DFT results

Task: estimate the HSE06 on r²SCAN geometries result for Pb-doped Si3Ge (P-4m2, 6.25% of Ge sites substituted, 7.5×10²⁰ cm⁻³) (ordered alloy supercell, periodic charge-neutral doping, pristine r2SCAN lattice constants, SOC not included) (remark: not checked against measurements).
Answer: energy of the conduction valley at 0.33 of the way from Γ to Z relative to the band edge in the undoped host 0.179 eV and variation with doping of E_c − E_CBM for the valley at 0.33 of the way from Γ to Z 0.044 eV